{"compound": "bare Ru(0001)", "system": "surface Ru atom (bonded to 9 Ru, and to Al and C of the adsorbate; 0.1 Å above the adsorbate-free surface's top heavy atom; one of 2 alike) beside intact adsorbed AlMe2Cl, coverage 0.99 per nm²", "method": "PBEsol ΔSCF on r²SCAN+rVV10 geometries", "remark": "its lab check passed, but had no case like this; at best metastable, as a reacted form is lower", "ruthenium 3d5/2 electron binding energy below the Fermi level after calibration against a single experimental peak [eV]": 279.72, "Ru 3d5/2 binding energy shift relative to the substrate peak [eV]": -0.27}
{"compound": "clean (110) surface of RuAl", "system": "surface Ru atom (bonded to 6 Al and 4 Ru, and to Cl of the adsorbate; level with the adsorbate-free surface's top heavy atom; one of 3 alike) beside reacted WOCl4 (split into Cl3OW (on Al and Ru) and Cl (on Al and Ru)), at a coverage of 1.00/nm²", "method": "PBEsol ΔSCF on r²SCAN+rVV10 geometries", "remark": "its lab check passed, but had no case like this; its calibration, in a metal, may not carry over; other products may be lower", "ruthenium 3d5/2 electron binding energy below the Fermi level after calibration against a single experimental peak [eV]": 278.64}